Calculated properties

CGa2Mn6 (P4/mmm) | DFT (r2SCAN) | occupation n_2p per C atom: 3.5 | C 2p-band center vs. EF (occupied states): -5.08 eV
C16H28Cl2F6P2Pd (P-1) | r2SCAN+rVV10 | electron effective mass m*: 14.00 m0
BiNPr2 (P4/nmm) | r2SCAN+rVV10 | plasma frequency: 1.36 eV | root mean square (RMS) electron velocity on the Fermi surface: 3.79 ×10⁵ m/s | ρ0 × λ: 105 ×10⁻¹⁶ Ω m² | minimum plasma frequency: 1.32 eV | max. plasma freq.: 1.45 eV | ρ0λ along the best axis: 93.6 ×10⁻¹⁶ Ω m²
Mn3NiO24P6Sn2 (P1) | r2SCAN+U | mh* along [01−1]: 8.6 m0 | mh* along a: 32 m0
Li2Se4SiSr (I-42m) | DFT (r2SCAN) | energy above hull (E_hull): 0.0 meV/atom | cohesive energy: 3.86 eV/atom | mass density: 3.90 g/cc
Bi3Na3S8U (R-3m) | r2SCAN+rVV10 | electron effective mass m*: 4.90 m0
As2InNaO7 (C2/c) | DFT (r2SCAN) | formation energy: -1.65 eV/atom
RbHgI (P4/nmm) | r2SCAN+rVV10 | atomic volume: 40.6 Å³/atom
IrLi2O6Pa (R-3) | DFT (r2SCAN) | Ir–O nearest-neighbor distance: 1.96 Å | Li–O nearest-neighbor distance: 1.96 Å | Pa–O nearest-neighbor distance: 2.18 Å
CdInPSe (R3m) | r2SCAN+rVV10 | barycentre of the filled part of the P 3p band referenced to the valence band edge Ev: -2.18 eV | occupation n_4p per Se atom: 5.0 | barycentre of the filled part of the Se 4p band referenced to the valence band edge Ev: -2.34 eV
AgF9K3Ni2 (C2/m) | r2SCAN+U | occupation n_2p per F atom: 5.7 | barycentre of the filled part of the F 2p band referenced to the valence band edge Ev: -3.20 eV
CoMn2Ru (P4/mmm) | DFT (r2SCAN) (remark: metallic, and in good metals electrons carry most of the heat) | bulk-to-shear modulus ratio: 1.80 | P-wave velocity VP: 6.16 km/s | vt: 3.48 km/s | Debye velocity: 3.87 km/s | Debye temperature TD: 496 K | minimum lattice thermal conductivity κ_min: 1.4 W/(m·K)
CaCdF6Na2 (P21/c) | DFT (r2SCAN) | average Bader volume of Na: 8.7 Å3 | average Bader volume of Ca: 11.5 Å3 | average Bader volume of Cd: 14.3 Å3 | average Bader volume of F: 16.3 Å3
Ba2InF8 (P-1) | DFT (r2SCAN) | average Bader volume of Ba: 23.5 Å3 | average Bader volume of In: 11.1 Å3 | average Bader volume of F: 14.5 Å3
Ni2In-type calcium dihydride | r2SCAN+SOC | magnitude of the valence-band spin splitting: 0.00 meV | linear-in-k valence-band spin-splitting parameter: 0.00 eV Å | CB spin splitting: 0.00 meV | spin-splitting parameter α of the conduction band: 0.00 eV Å
Ba2CaTe4Y (P2/m) | r2SCAN+rVV10 | imaginary dielectric function ε2 (interband only) at 0.5 eV: 0.27 | imaginary dielectric function ε2 (interband only) at 0.75 eV: 1.8 | imaginary dielectric function ε2 (interband only) at 1 eV: 0.72 | imaginary dielectric function ε2 (interband only) at 1.25 eV: 0.44 | imaginary dielectric function ε2 (interband only) at 1.5 eV: 0.38 | imaginary dielectric function ε2 (interband only) at 2 eV: 0.35
Po2Th (P-3m1) | r2SCAN shifted to the HSE06 gap+SOC | long-wavelength refractive index: 3.21 | high-frequency dielectric constant: 10.3 | real refractive index (589 nm): 3.16 | static electronic birefringence: 0.479 | birefringence at a wavelength of 589 nm: 0.139 | threshold energy for direct absorption of 1 per micrometer: 1.24 eV
Hf4O12Pd3Sr (Im-3) | DFT (r2SCAN) | electron effective mass m*: 1.50 m0
YScZn4 (P6/mmm) | DFT (r2SCAN) | unscreened free-electron (Drude) plasma energy: 4.66 eV | minimum unscreened ħω_p over polarizations: 4.58 eV | lowest plasmon energy: 13.54 eV | LSPR quality factor −ε′/ε″ (λ = 633 nm): 0.54 | solar absorptance of an opaque sample: 40 % | luminous transmittance of a 10 nm thick film: 41 %
CsKFe2S4 (C2) | r2SCAN+rVV10 | average Bader volume of Cs: 35.6 Å3 | average Bader volume of K: 23.3 Å3 | average Bader volume of Fe: 11.5 Å3 | average Bader volume of S: 33.0 Å3
HfO4Sr2 (I41/acd) | r2SCAN+SOC | magnitude of the valence-band spin splitting: 0.00 meV | linear-in-k valence-band spin-splitting parameter: 0.00 eV Å | CB spin splitting: 0.00 meV | spin-splitting parameter α of the conduction band: 0.00 eV Å
Bi2CeLi2Na (P-3m1) | r2SCAN+rVV10 | Li–Bi nearest-neighbor distance: 2.86 Å | Na–Li nearest-neighbor distance: 3.01 Å | Ce–Bi nearest-neighbor distance: 3.34 Å
Cr2MgO16P4Sb2 (P-1) | r2SCAN+U | occupation n_3d per Cr atom: 4.4 | barycentre of the filled part of the Cr 3d band referenced to the valence band edge Ev: -1.20 eV | occupation n_5s per Sb atom: 1.7 | barycentre of the filled part of the Sb 5s band referenced to the valence band edge Ev: -7.51 eV | occupation n_5p per Sb atom: 1.4 | barycentre of the filled part of the Sb 5p band referenced to the valence band edge Ev: -6.03 eV
HfMnNb (Imma) | DFT (r2SCAN) | EFG Vzz (Hf): -4.56 ×10²¹ V/m² | ηQ(Hf): 0.76 | magnitude of CQ(Hf): 372 MHz | maximum hafnium nuclear quadrupole resonance (NQR) frequency: 74.8 MHz | EFG Vzz (Nb): 7.59 ×10²¹ V/m² | ηQ(Nb): 0.48